1,5-cyclooctadiene adsorbed on bare Cu(111), coverage 1.14 per nm², intact by r2SCAN+rVV10 → net Bader charge on the adsorbate 0.01 e, work function change on adsorption -1.16 eV
sinoite (Si<sub>2</sub>N<sub>2</sub>O), zinc incorporated on the silicon sublattice, charge 0, spin 1, about C1 symmetry, nucleus: Si with 1 O at 1.61 Å and 3 N at 1.71 to 1.74 Å, 1.74 Å from the atom with the most spin by r2SCAN on HSE06 geometries → net spin on the atom (in its Voronoi cell) -0.001 electrons